[LDA] a 6-layer stack of WSe2 in AbA CaC AbA BcB CaC AbA stacking, sites lettered from the bottom, anions in capitals (remark: not checked against measurements): vdW gap d_vdW between layers 1 and 2 from the bottom (atomic plane to atomic plane) = 3.078 Å, vdW gap d_vdW between layers 2 and 3 from the bottom (atomic plane to atomic plane) = 3.086 Å, vdW gap d_vdW between layers 3 and 4 from the bottom (atomic plane to atomic plane) = 3.087 Å, vdW gap d_vdW between layers 4 and 5 from the bottom (atomic plane to atomic plane) = 3.085 Å, vdW gap d_vdW between layers 5 and 6 from the bottom (atomic plane to atomic plane) = 3.077 Å